Relaxed structures from a DFT study of a Si dangling bond (backed by three Si) near the interface of SiO2 on Si(001)

They can include metastable forms and reference structures, such as a clean host or a free molecule. Learned potentials proposed many of the starting structures, and made any amorphous part.

A reaction's end (FH7O87Si166), relaxed in HSE06:
261
Lattice="12.1738 0 0 0 12.1738 0 -0.3008 0.1299 29.8115" pbc="T T T"
O 0.965 8.331 0.048
O 5.981 6.099 0.142
Si 9.367 11.291 0.138
O 3.806 1.383 0.279
Si 2.462 8.962 0.424
O 10.425 10.14 0.528
Si 2.251 0.935 0.567
Si 5.287 1.921 0.733
Si 4.495 5.569 0.656
Si 7.463 6.647 0.709
Si 11.714 7.716 0.682
Si 7.125 10.591 0.659
Si 11.832 3.972 0.802
O 9.859 0.352 1.039
Si 9.498 3.307 0.983
Si 2.318 10.994 1.706
Si 3.516 7.353 1.844
Si 1.102 2.473 1.944
Si 6.11 0.087 1.962
Si 7.201 8.617 1.964
Si 10.903 9.471 1.964
Si 4.819 3.751 2.087
Si 8.388 5.008 2.1
Si 12.085 5.915 2.057
Si 9.638 1.409 2.268
Si 0.519 10.438 3.196
Si 4.166 11.571 3.171
Si 2.908 3.16 3.323
Si 1.77 6.668 3.296
Si 5.319 8.027 3.263
Si 10.227 5.582 3.44
Si 9.033 9.114 3.363
Si 7.789 0.695 3.477
Si 11.577 1.815 3.461
Si 6.619 4.306 3.451
Si 3.536 1.24 4.573
Si 1.123 8.572 4.574
Si 10.867 3.697 4.72
Si 2.359 4.93 4.742
Si 5.976 6.202 4.672
Si 4.742 9.818 4.653
Si 8.433 10.973 4.704
Si 12.124 12.14 4.737
Si 7.193 2.499 4.815
Si 9.64 7.373 4.801
Si 1.777 0.629 6.033
Si 5.318 1.849 6.037
Si 11.519 7.991 6.044
Si 2.925 9.173 5.999
Si 6.584 10.379 6.035
Si 9.055 3.088 6.099
Si 0.514 4.322 6.064
Si 4.189 5.545 6.063
Si 7.786 6.754 6.085
Si 10.259 11.577 6.062
Si 5.974 0.035 7.392
Si 9.661 1.244 7.413
Si 1.135 2.47 7.382
Si 4.767 3.689 7.397
Si 8.419 4.918 7.429
Si 12.093 6.15 7.406
Si 3.555 7.367 7.399
Si 7.192 8.573 7.433
Si 10.874 9.777 7.434
Si 2.35 10.984 7.396
Si 7.813 0.649 8.742
Si 11.487 1.87 8.753
Si 2.948 3.089 8.751
Si 6.591 4.282 8.768
Si 10.262 5.534 8.759
Si 1.742 6.737 8.762
Si 5.377 7.948 8.784
Si 9.036 9.158 8.782
Si 0.524 10.41 8.771
Si 4.163 11.586 8.76
Si -0.083 0.068 10.125
Si 3.552 1.256 10.1
Si 7.225 2.468 10.12
Si 10.889 3.703 10.112
Si 2.363 4.908 10.119
Si 5.978 6.101 10.141
Si 9.629 7.316 10.14
Si 1.112 8.56 10.099
Si 4.774 9.777 10.124
Si 8.427 11.009 10.106
Si 5.384 1.852 11.448
Si 2.938 9.146 11.445
Si 1.737 0.67 11.488
Si 9.054 3.11 11.468
Si 0.56 4.282 11.475
Si 4.16 5.501 11.523
Si 7.808 6.683 11.51
Si 11.47 7.934 11.46
Si 6.603 10.403 11.462
Si 10.251 11.636 11.458
Si 5.991 0.055 12.825
Si 9.673 1.305 12.823
Si 4.796 3.643 12.847
Si -0.042 6.107 12.806
Si 3.522 7.354 12.85
Si 7.18 8.555 12.782
Si 10.824 9.775 12.765
Si 2.322 10.967 12.768
Si 1.178 2.49 12.895
Si 8.436 4.868 12.919
Si 8.983 9.204 14.11
Si 0.492 10.324 14.088
Si 4.136 11.555 14.121
Si 7.822 0.751 14.158
Si 11.489 1.905 14.213
Si 10.35 5.51 14.18
Si 1.729 6.699 14.243
Si 5.365 7.982 14.154
Si 3.043 3.015 14.286
Si 6.567 4.225 14.274
Si 9.715 7.406 15.416
Si 8.368 11.069 15.43
Si -0.105 12.152 15.415
Si 5.965 6.166 15.476
Si 4.769 9.785 15.534
Si 3.589 1.098 15.616
Si 10.918 3.715 15.635
Si 2.497 4.898 15.595
Si 1.047 8.543 15.553
Si 7.137 2.391 15.74
Si 7.935 6.595 16.625
Si 10.279 11.429 16.719
Si 1.779 0.094 16.791
Si 2.833 9.346 16.809
Si 6.436 10.925 16.762
Si 8.874 3.559 16.872
Si 0.683 4.32 16.924
Si 11.245 8.452 16.876
Si 5.532 1.038 16.989
Si 4.301 5.571 17.006
O 8.282 5.07 17.098
O 10.733 9.948 17.241
O 2.326 10.814 17.303
O 0.402 5.764 17.615
H 4.791 4.34 17.694
H 10.036 0.134 17.892
O 7.842 7.632 17.878
O 3.08 8.413 18.146
O 1.281 0.756 18.189
O 1.067 3.333 18.165
O 6.874 10.153 18.155
O 9.19 3.108 18.413
O 11.333 7.827 18.381
Si 4.149 7.292 18.65
Si 11.694 6.332 18.841
Si 7.029 8.672 18.794
O 5.543 8.062 18.949
Si 1.601 2.083 19.031
O 10.358 5.452 18.972
Si 4.613 1.322 19.203
O 3.211 2.18 19.233
Si 9.656 4.136 19.584
O 4.313 12.006 19.806
O 3.73 6.712 20.132
O 5.652 2.087 20.182
O 0.381 6.318 20.185
O 7.841 8.803 20.179
O 0.791 1.964 20.424
O 10.756 3.378 20.447
O 8.41 4.633 20.453
H 2.13 10.996 20.622
O 6.087 5.732 20.809
O 10.602 0.853 21.144
O 8.025 1.459 21.118
H 2.405 7.928 21.075
O 8.719 11.132 21.066
Si 3.463 11.391 21.069
Si 11.542 2.182 21.158
Si 4.716 6.359 21.393
Si 6.564 2.008 21.514
Si 7.273 4.914 21.537
Si 8.134 9.689 21.499
Si 9.126 0.4 21.647
Si 0.534 6.935 21.665
O 1.703 8.042 21.721
O 4.221 10.115 21.707
O 6.716 3.504 22.102
O 11.327 7.636 22.088
O 3.356 0.367 22.207
O 5.051 7.707 22.202
O 4.021 5.235 22.32
O 6.739 9.804 22.291
O 9.217 9.042 22.484
O 5.872 1.064 22.64
O 0.814 5.676 22.638
Si 5.253 9.262 22.593
O 11.797 2.671 22.672
O 7.771 5.803 22.791
Si 4.351 1.131 23.217
O 3.928 2.682 23.194
O 10.005 4.614 23.2
Si 10.381 8.238 23.23
O 9.051 0.393 23.263
Si 3.9 4.232 23.584
Si 11.002 3.5 23.812
Si 8.961 5.645 23.878
O 9.698 7.059 24.108
Si 1.088 5.272 24.166
O 11.268 9.144 24.244
O 5.029 9.442 24.195
O 2.48 4.496 24.289
O 11.324 0.238 24.477
Si 9.853 0.894 24.566
O 10.042 2.486 24.602
O 4.262 0.429 24.68
O -0.067 4.272 24.705
O 5.064 4.527 24.674
O 1.135 6.619 25.045
O 1.718 11.979 24.954
O 4.854 7.073 25.11
O 8.418 5.099 25.286
Si 5.468 8.523 25.459
O 7.088 8.532 25.637
Si 0.249 12.147 25.611
Si 4.993 5.646 25.84
Si 3.106 12.239 25.754
O 9.088 0.447 25.894
Si 11.195 9.368 25.852
O 9.615 9.423 26.158
O -0.212 10.735 26.3
Si 1.127 7.334 26.483
O 2.292 8.447 26.534
O 0.369 1.295 26.574
O 11.89 8.118 26.642
O 6.323 5.778 26.724
Si 8.092 9.292 26.661
O 3.303 10.952 26.705
O 2.955 1.334 26.754
Si 7.783 5.08 26.763
O 3.715 5.31 26.756
O 7.488 10.781 26.849
O 4.831 8.959 26.888
F 10.288 3.531 27.125
O 7.402 3.593 27.242
Si 8.312 12.129 27.198
Si 3.332 9.444 27.265
Si 1.61 1.903 27.459
O 1.866 3.518 27.59
O 1.372 6.141 27.6
O 7.307 1.069 27.77
H 10.832 3.865 27.824
Si 2.545 4.986 27.796
O 8.727 5.919 27.783
O 8.166 8.506 28.07
Si 7.268 2.537 28.437
O 9.342 11.762 28.389
H 0.03 5.202 28.677
Si 8.732 7.18 28.821
O 1.294 1.226 28.898
O 3.009 9.378 28.854
O 11.75 4.409 28.99
H 6.031 10.504 29.234
O 5.86 2.577 29.256
O 3.193 5.172 29.269
O 8.491 2.845 29.436
O 10.261 7.447 29.367

A reaction's end (FH5O86Si166), relaxed in HSE06:
258
Lattice="12.1738 0 0 0 12.1738 0 -0.3008 0.1299 29.8115" pbc="T T T"
O 0.968 8.323 0.037
O 5.976 6.084 0.13
Si 9.37 11.268 0.136
O 3.822 1.376 0.256
Si 2.464 8.95 0.414
O 10.432 10.119 0.517
Si 2.269 0.922 0.555
Si 4.486 5.559 0.645
Si 5.3 1.917 0.722
Si 7.461 6.628 0.693
Si 11.725 7.686 0.659
Si 7.129 10.574 0.656
Si 11.868 3.918 0.82
O 9.866 0.332 1.033
Si 9.523 3.292 0.954
Si 2.327 10.982 1.696
Si 3.521 7.345 1.837
Si 10.914 9.442 1.949
Si 6.117 0.078 1.952
Si 1.123 2.433 1.967
Si 12.1 5.89 2.036
Si 7.206 8.597 1.956
Si 4.822 3.742 2.077
Si 8.397 4.985 2.076
Si 9.646 1.397 2.255
Si 0.523 10.422 3.184
Si 4.173 11.562 3.162
Si 2.923 3.147 3.328
Si 1.774 6.657 3.286
Si 5.324 8.016 3.256
Si 6.628 4.292 3.436
Si 10.238 5.563 3.418
Si 9.042 9.097 3.351
Si 7.796 0.685 3.467
Si 11.579 1.792 3.464
Si 3.546 1.226 4.572
Si 1.13 8.56 4.565
Si 4.75 9.808 4.645
Si 10.873 3.684 4.711
Si 2.365 4.922 4.736
Si 5.984 6.188 4.66
Si 8.44 10.96 4.692
Si -0.047 12.117 4.735
Si 7.199 2.488 4.806
Si 9.649 7.354 4.785
Si 1.781 0.617 6.027
Si 5.327 1.838 6.034
Si 11.524 7.978 6.034
Si 2.931 9.163 5.99
Si 6.591 10.369 6.027
Si 9.061 3.077 6.092
Si 0.52 4.312 6.057
Si 4.198 5.535 6.055
Si 7.794 6.741 6.074
Si 10.262 11.562 6.058
Si 9.666 1.233 7.406
Si 1.14 2.46 7.374
Si 4.773 3.68 7.39
Si 8.425 4.908 7.421
Si -0.075 6.14 7.399
Si 3.563 7.359 7.391
Si 7.199 8.563 7.423
Si 10.878 9.762 7.428
Si 2.355 10.974 7.39
Si 5.982 12.198 7.387
Si 7.819 0.641 8.738
Si 11.491 1.862 8.746
Si 2.953 3.082 8.744
Si 6.596 4.275 8.762
Si 10.267 5.526 8.752
Si 1.749 6.73 8.754
Si 5.384 7.941 8.777
Si 9.04 9.149 8.777
Si 0.528 10.4 8.764
Si 4.169 11.579 8.754
Si -0.079 0.06 10.118
Si 3.557 1.25 10.094
Si 7.229 2.462 10.114
Si 10.893 3.697 10.106
Si 2.368 4.902 10.113
Si 5.982 6.094 10.135
Si 9.633 7.308 10.136
Si 1.118 8.553 10.094
Si 4.78 9.77 10.119
Si 8.431 11.001 10.101
Si 5.388 1.849 11.444
Si 2.943 9.14 11.44
Si 1.741 0.666 11.48
Si 9.059 3.106 11.463
Si 0.563 4.278 11.47
Si 4.165 5.496 11.518
Si 7.811 6.678 11.506
Si 11.474 7.929 11.455
Si 6.606 10.4 11.459
Si 10.255 11.631 11.453
Si 9.676 1.301 12.817
Si 4.801 3.64 12.845
Si -0.039 6.103 12.803
Si 3.526 7.349 12.847
Si 7.183 8.551 12.778
Si 10.828 9.77 12.76
Si 2.326 10.964 12.761
Si 5.993 12.227 12.822
Si 1.182 2.487 12.889
Si 8.44 4.864 12.914
Si 8.985 9.202 14.105
Si 0.496 10.324 14.081
Si 4.136 11.555 14.117
Si 7.824 0.753 14.154
Si 11.491 1.903 14.206
Si 10.352 5.51 14.177
Si 1.732 6.696 14.24
Si 5.369 7.98 14.152
Si 3.046 3.014 14.282
Si 6.572 4.225 14.274
Si 9.716 7.405 15.415
Si 8.368 11.069 15.423
Si -0.103 12.151 15.409
Si 5.972 6.167 15.477
Si 1.05 8.544 15.548
Si 4.77 9.786 15.53
Si 3.587 1.098 15.614
Si 10.919 3.713 15.63
Si 2.5 4.896 15.593
Si 7.142 2.393 15.743
Si 7.94 6.598 16.633
Si 10.279 11.432 16.71
Si 1.775 0.097 16.793
Si 2.834 9.351 16.805
Si 6.436 10.929 16.755
Si 8.882 3.561 16.877
Si 0.682 4.319 16.92
Si 11.248 8.456 16.868
Si 5.53 1.04 16.987
Si 4.305 5.572 17.003
O 8.288 5.072 17.106
O 10.734 9.951 17.234
O 2.325 10.817 17.304
O 0.399 5.767 17.602
H 4.793 4.345 17.697
H 10.036 0.137 17.883
O 7.847 7.635 17.888
O 3.082 8.417 18.141
O 6.876 10.16 18.149
O 1.269 0.758 18.19
O 1.054 3.336 18.168
O 9.211 3.113 18.418
O 11.338 7.834 18.373
Si 4.153 7.297 18.643
Si 11.702 6.341 18.832
Si 7.03 8.683 18.795
O 5.545 8.07 18.947
Si 1.589 2.085 19.033
O 10.366 5.462 18.978
Si 4.604 1.327 19.199
O 3.199 2.18 19.228
Si 9.665 4.147 19.589
O 4.312 12.012 19.808
O 3.732 6.715 20.123
O 5.634 2.105 20.178
O 0.399 6.332 20.169
O 7.836 8.833 20.182
O 0.785 1.973 20.433
O 8.412 4.641 20.449
O 10.76 3.4 20.471
H 2.13 10.995 20.615
O 6.091 5.742 20.805
O 10.591 0.867 21.135
O 8.003 1.46 21.094
H 2.414 7.944 21.065
O 8.722 11.144 21.136
Si 3.46 11.393 21.069
Si 11.537 2.19 21.169
Si 4.715 6.36 21.386
Si 6.55 2.019 21.506
Si 7.274 4.921 21.533
Si 8.126 9.693 21.52
Si 0.543 6.95 21.649
Si 9.117 0.435 21.661
O 1.714 8.054 21.713
O 4.22 10.118 21.707
O 6.715 3.512 22.097
O 11.334 7.652 22.067
O 3.345 0.366 22.207
O 5.044 7.706 22.201
O 4.022 5.233 22.306
O 6.73 9.801 22.311
O 9.201 9.015 22.491
O 5.857 1.078 22.635
O 0.812 5.686 22.619
Si 5.242 9.258 22.599
O 11.779 2.65 22.699
O 7.776 5.806 22.79
Si 4.336 1.14 23.213
O 3.902 2.688 23.185
O 9.983 4.571 23.204
Si 10.389 8.233 23.221
O 9.049 0.527 23.276
Si 3.893 4.239 23.576
Si 11.018 3.508 23.839
Si 8.966 5.637 23.871
O 9.732 7.035 24.096
Si 1.094 5.315 24.156
O 11.265 9.153 24.229
O 5.006 9.425 24.199
O 2.48 4.527 24.283
O 11.314 0.239 24.477
Si 9.865 0.934 24.599
O 4.25 0.447 24.68
O 10.119 2.52 24.742
O -0.064 4.319 24.706
O 5.062 4.523 24.664
O 1.14 6.675 25.006
O 1.709 11.981 24.97
O 4.828 7.055 25.139
O 8.431 5.098 25.287
Si 5.448 8.508 25.464
O 7.071 8.511 25.629
Si 0.238 12.15 25.618
Si 11.185 9.372 25.84
Si 3.1 12.262 25.762
O 9.081 0.454 25.905
Si 4.97 5.618 25.852
O 9.6 9.417 26.13
O -0.236 10.743 26.301
Si 1.134 7.37 26.46
O 2.271 8.519 26.492
O 0.343 1.304 26.579
O 11.882 8.13 26.627
Si 8.083 9.272 26.644
O 2.932 1.366 26.744
O 6.309 5.742 26.731
O 3.326 10.99 26.725
Si 7.774 5.073 26.754
O 3.719 5.243 26.775
O 7.48 10.763 26.837
O 4.821 8.966 26.889
O 7.471 3.561 27.214
Si 8.301 12.107 27.198
Si 3.326 9.469 27.257
Si 1.587 1.923 27.46
O 1.82 3.533 27.59
O 1.421 6.201 27.557
O 7.296 1.048 27.771
Si 2.503 5.001 27.801
O 8.736 5.885 27.777
O 8.168 8.476 28.046
Si 7.291 2.522 28.427
O 9.335 11.742 28.385
Si 8.738 7.157 28.809
O 3.005 9.378 28.844
O 1.292 1.228 28.897
F -0.268 4.3 29.082
H 6.038 10.489 29.227
O 5.896 2.592 29.261
O 3.167 5.17 29.274
O 8.548 2.82 29.39
O 10.258 7.431 29.357

A reaction's end (FH7O87Si166), relaxed in r2SCAN:
261
Lattice="12.1738 0 0 0 12.1738 0 -0.3008 0.1299 29.8115" pbc="T T T"
O 0.965 8.322 0.01
O 5.977 6.083 0.112
Si 9.361 11.269 0.117
O 3.796 1.389 0.242
Si 2.46 8.948 0.401
O 10.419 10.112 0.496
Si 2.246 0.922 0.55
Si 11.721 7.688 0.643
Si 7.114 10.577 0.631
Si 5.28 1.917 0.715
Si 4.496 5.562 0.655
Si 7.463 6.635 0.683
Si 11.811 3.906 0.779
O 9.865 0.328 1.022
Si 9.474 3.287 0.963
Si 2.314 10.979 1.684
Si 3.514 7.346 1.833
Si 6.103 0.076 1.938
Si 1.094 2.443 1.943
Si 7.197 8.603 1.941
Si 10.904 9.444 1.936
Si 12.089 5.878 2.004
Si 4.814 3.74 2.081
Si 8.378 4.995 2.08
Si 9.629 1.388 2.251
Si 0.509 10.424 3.175
Si 4.161 11.562 3.155
Si 2.901 3.148 3.315
Si 1.757 6.652 3.271
Si 5.319 8.019 3.251
Si 9.033 9.1 3.341
Si 6.615 4.297 3.442
Si 10.234 5.565 3.408
Si 7.781 0.677 3.461
Si 11.562 1.796 3.457
Si 3.532 1.228 4.566
Si 1.117 8.558 4.556
Si 4.739 9.809 4.641
Si 10.863 3.687 4.709
Si 2.351 4.923 4.729
Si 5.972 6.192 4.665
Si 8.43 10.958 4.691
Si 12.118 12.121 4.729
Si 7.191 2.486 4.803
Si 9.64 7.355 4.777
Si 1.771 0.617 6.027
Si 5.317 1.839 6.031
Si 11.513 7.979 6.032
Si 2.919 9.162 5.987
Si 6.581 10.368 6.028
Si 9.052 3.077 6.092
Si 0.51 4.312 6.058
Si 4.183 5.536 6.055
Si 7.788 6.742 6.074
Si 10.254 11.563 6.056
Si 9.66 1.233 7.409
Si 1.133 2.46 7.378
Si 4.763 3.681 7.393
Si 8.417 4.908 7.425
Si 12.089 6.141 7.402
Si 3.551 7.359 7.394
Si 7.191 8.562 7.427
Si 10.87 9.763 7.43
Si 2.347 10.972 7.391
Si 5.973 12.199 7.389
Si 7.812 0.641 8.743
Si 11.485 1.861 8.754
Si 2.945 3.082 8.752
Si 6.588 4.275 8.769
Si 10.259 5.526 8.759
Si 1.739 6.73 8.762
Si 5.375 7.94 8.782
Si 9.033 9.149 8.783
Si 0.521 10.399 8.769
Si 4.161 11.576 8.759
Si -0.084 0.057 10.128
Si 3.551 1.248 10.103
Si 7.223 2.461 10.123
Si 10.887 3.696 10.116
Si 2.361 4.902 10.123
Si 5.975 6.095 10.145
Si 9.627 7.308 10.145
Si 1.111 8.553 10.106
Si 4.773 9.768 10.128
Si 8.425 11.001 10.111
Si 1.737 0.662 11.494
Si 5.382 1.845 11.455
Si 9.053 3.104 11.475
Si 0.557 4.278 11.483
Si 4.158 5.496 11.531
Si 7.805 6.68 11.518
Si 11.468 7.928 11.47
Si 2.937 9.139 11.455
Si 6.601 10.396 11.471
Si 10.249 11.628 11.466
Si 9.673 1.299 12.832
Si -0.043 6.102 12.821
Si 7.179 8.549 12.799
Si 10.822 9.768 12.779
Si 2.323 10.962 12.782
Si 5.988 12.223 12.836
Si 1.177 2.484 12.903
Si 4.798 3.638 12.857
Si 8.438 4.865 12.928
Si 3.522 7.349 12.865
Si 8.982 9.197 14.131
Si 0.49 10.323 14.103
Si 4.136 11.549 14.142
Si 7.822 0.746 14.168
Si 11.488 1.902 14.225
Si 10.35 5.509 14.198
Si 5.365 7.978 14.177
Si 3.044 3.01 14.296
Si 6.569 4.224 14.287
Si 1.728 6.696 14.262
Si 9.715 7.4 15.445
Si 8.365 11.066 15.448
Si -0.106 12.153 15.432
Si 5.968 6.162 15.499
Si 3.59 1.1 15.635
Si 2.501 4.891 15.609
Si 1.042 8.544 15.574
Si 4.77 9.78 15.565
Si 10.92 3.711 15.653
Si 7.144 2.39 15.753
Si 7.937 6.587 16.657
Si 10.274 11.438 16.737
Si 1.777 0.102 16.811
Si 2.824 9.35 16.832
Si 6.439 10.925 16.792
Si 8.881 3.55 16.896
Si 0.684 4.325 16.939
Si 11.241 8.46 16.904
Si 5.539 1.047 17.007
Si 4.3 5.571 17.028
O 8.283 5.061 17.139
O 10.724 9.956 17.273
O 2.319 10.82 17.333
O 0.405 5.785 17.607
H 4.79 4.346 17.73
H 10.028 0.151 17.905
O 7.842 7.621 17.915
O 1.275 0.772 18.206
O 1.055 3.358 18.205
O 3.058 8.421 18.177
O 6.891 10.159 18.188
O 9.213 3.094 18.435
O 11.335 7.838 18.413
Si 4.138 7.3 18.664
Si 7.027 8.672 18.823
Si 11.708 6.337 18.85
O 10.373 5.45 18.98
O 5.531 8.079 18.965
Si 1.601 2.097 19.053
Si 4.623 1.349 19.211
O 3.213 2.196 19.248
Si 9.67 4.136 19.6
O 4.338 12.024 19.808
O 3.72 6.718 20.145
O 5.651 2.128 20.195
O 0.413 6.314 20.185
O 7.831 8.793 20.214
O 0.805 1.967 20.454
O 10.769 3.393 20.481
O 8.412 4.636 20.452
H 2.146 11.011 20.6
O 6.083 5.733 20.805
O 8.035 1.487 21.11
H 2.417 7.942 21.101
O 8.708 11.144 21.065
Si 3.477 11.397 21.059
O 10.61 0.86 21.163
Si 11.555 2.189 21.185
Si 4.714 6.362 21.399
Si 6.574 2.034 21.521
Si 7.279 4.932 21.54
Si 8.137 9.699 21.521
Si 9.123 0.414 21.645
Si 0.553 6.914 21.675
O 4.232 10.109 21.683
O 1.725 8.02 21.766
O 6.729 3.525 22.129
O 11.339 7.614 22.094
O 3.365 0.361 22.21
O 5.07 7.707 22.209
O 4.008 5.243 22.322
O 6.747 9.818 22.329
O 9.24 9.059 22.492
O 5.882 1.075 22.64
O 0.822 5.636 22.632
Si 5.255 9.267 22.595
O 11.821 2.676 22.7
O 7.792 5.841 22.778
Si 4.358 1.14 23.212
O 3.919 2.689 23.186
O 10.03 4.635 23.187
Si 10.403 8.245 23.234
O 9.031 0.403 23.263
Si 3.905 4.24 23.588
Si 11.012 3.517 23.824
Si 8.979 5.662 23.869
O 9.715 7.075 24.128
Si 1.096 5.282 24.176
O 11.297 9.163 24.234
O 4.993 9.445 24.193
O 2.498 4.513 24.326
O 11.324 0.254 24.45
Si 9.849 0.907 24.556
O 10.034 2.503 24.599
O 5.1 4.533 24.649
O 4.274 0.451 24.684
O -0.06 4.285 24.734
O 1.131 6.663 25.004
O 1.722 12.003 24.962
O 4.806 7.071 25.133
O 8.426 5.086 25.261
Si 5.449 8.522 25.451
O 7.075 8.52 25.598
Si 0.24 12.168 25.597
Si 5.018 5.633 25.834
Si 11.197 9.387 25.844
Si 3.112 12.282 25.758
O 9.099 0.453 25.892
O 9.608 9.429 26.126
O -0.226 10.766 26.299
Si 1.149 7.387 26.445
O 2.287 8.538 26.458
O 0.347 1.332 26.552
O 11.898 8.145 26.638
Si 8.082 9.282 26.624
O 2.946 1.413 26.725
Si 7.802 5.067 26.744
O 6.356 5.808 26.699
O 3.322 11.022 26.744
O 3.777 5.205 26.769
O 7.475 10.774 26.812
O 4.834 8.991 26.881
F 10.158 3.613 27.046
O 7.369 3.587 27.214
Si 3.334 9.487 27.246
Si 8.3 12.119 27.178
Si 1.588 1.922 27.446
O 1.468 6.217 27.547
O 1.77 3.567 27.637
O 7.286 1.054 27.748
H 10.662 3.909 27.8
Si 2.562 5.027 27.788
O 8.744 5.899 27.773
O 8.154 8.493 28.034
Si 7.255 2.528 28.41
O 9.333 11.747 28.368
H 0.365 4.045 28.521
Si 8.731 7.173 28.796
O 3.006 9.371 28.831
O 1.279 1.23 28.878
O 11.69 4.247 28.95
O 5.85 2.581 29.237
H 6.024 10.49 29.202
O 3.182 5.164 29.275
O 10.257 7.454 29.332
O 8.495 2.823 29.397
